DFT results

PET-MAD-S 1.6 (machine-learned potential) gives ordered Mg₀.₅Zn₀.₅O [Pmc2₁] (+3% uniaxial strain along [100], other dimensions held) an energy relative to the unstrained cell of 6.534 meV/atom and a uniaxial stress, positive in tension of 5.807 GPa.